Computed values

crystal	system	functional	remark	basal-plane high-frequency permittivity ε_∞,11, 3 ∥ c	high-frequency dielectric constant parallel to the c axis
wurtzite AlN with B on 16.7% of the cation sites	(0001) film at -3% biaxial strain, one quasi-random Al40B8N48 cell	LDA	the same calculation in r2SCAN+rVV10 missed its lab check	4.53	4.86
wurtzite GaN with Be on 12.5% of the cation sites and Si on 12.5% of the cation sites	stress-free, one quasi-random Ga36Be6Si6N48 cell	r²SCAN	the same calculation in r2SCAN+rVV10 missed its lab check	5.14	5.32
wurtzite GaN with Ca on 16.7% of the cation sites and Zr on 16.7% of the cation sites	stress-free, one quasi-random Ga32Ca8Zr8N48 cell	r²SCAN	the same calculation in r2SCAN+rVV10 missed its lab check	5.93	6.03
vacancy-compensated Be-doped wurtzite GaN (Be on 6.25% of cation sites, vacancies on 2.08% of N sites)	zero stress, one Ga45Be3N47 special quasirandom structure (SQS)	LDA	the same calculation in r2SCAN+rVV10 missed its lab check	5.75	5.99
wurtzite Al0.67Sc0.33N with La on 4.17% of the cation sites	stress-free, one quasi-random Al30Sc16La2N48 cell	HSE	the same calculation in r2SCAN+rVV10 missed its lab check	4.94	5.10
wurtzite-structure AlN with 50% of its cation sites occupied by Sc	(0001) layer biaxially strained by -3%, one Al24Sc24N48 quasirandom cell, no configurational averaging	r²SCAN	the same calculation in r2SCAN+rVV10 missed its lab check	5.25	5.49
wurtzite GaN co-doped with Zn (12.5% of cation sites) and Hf (12.5% of cation sites)	zero stress, one Ga36Zn6Hf6N48 special quasirandom structure (SQS)	r²SCAN	the same calculation in r2SCAN+rVV10 missed its lab check	5.77	6.02
wurtzite GaN co-doped with Li (12.5% of cation sites) and P (12.5% of cation sites)	zero stress, one Ga36Li6P6N48 special quasirandom structure (SQS)	GGA-PBEsol	the same calculation in r2SCAN+rVV10 missed its lab check	5.77	5.97
wurtzite GaN with Y on 50% of the cation sites	stress-free, one quasi-random Ga24Y24N48 cell	LDA	the same calculation in r2SCAN+rVV10 missed its lab check	6.63	6.74
wurtzite AlN co-doped with B (16.7% of cation sites) and Gd (16.7% of cation sites)	zero stress, one Al32B8Gd8N48 special quasirandom structure (SQS)	HSE	the same calculation in r2SCAN+rVV10 missed its lab check	4.83	4.91
wurtzite-structure GaN with 4.17% of its cation sites occupied by Dy	zero stress, one Ga46Dy2N48 special quasirandom structure (SQS)	r²SCAN	the same calculation in r2SCAN+rVV10 missed its lab check	5.49	5.64
wurtzite GaN with Sc on 8.33% of the cation sites	(0001) film at -2% biaxial strain, one quasi-random Ga44Sc4N48 cell	GGA-PBEsol	the same calculation in r2SCAN+rVV10 missed its lab check	5.82	6.14
wurtzite-structure AlN with 33.3% of its cation sites occupied by La	(0001) layer biaxially strained by -1%, one Al32La16N48 quasirandom cell, no configurational averaging	r2SCAN+rVV10	this method missed its lab check	6.04	6.04
wurtzite-structure Ga0.75Sc0.25N with 12.5% of its cation sites occupied by B	zero stress, one Ga30Sc12B6N48 special quasirandom structure (SQS)	HSE	the same calculation in r2SCAN+rVV10 missed its lab check	5.39	5.51
wurtzite-structure Al0.75Sc0.25N with 16.7% of its cation sites occupied by Ga	(0001) layer biaxially strained by +3%, one Al28Sc12Ga8N48 quasirandom cell, no configurational averaging	LDA	the same calculation in r2SCAN+rVV10 missed its lab check	5.43	5.71
wurtzite-structure ZnO with 8.33% of its cation sites occupied by Sr	zero stress, one Zn44Sr4O48 special quasirandom structure (SQS)	r2SCAN+rVV10	this method missed its lab check	4.26	4.31